First-principles data

r2SCAN gives F on O's site next to interstitial H in monoclinic HfO2 (P21/c) (on the O site with 3 Hf neighbours at a mean 2.08 Å, net spin 1 μB at charge -1 and 0 μB at charge -2, in a metastable form at charge -2) (remark: one charge is never the lowest (negative U); one charge would lose its carrier to a band; such barriers missed their lab check, and real ones can be far lower) a classical electron capture barrier at charge -1 from the configuration coordinate diagram of 0.32 eV.